tetragonal Zr4N5 (zirconium nitride) (space group I4); r2SCAN meta-GGA; volume: 13.1 Å³/atom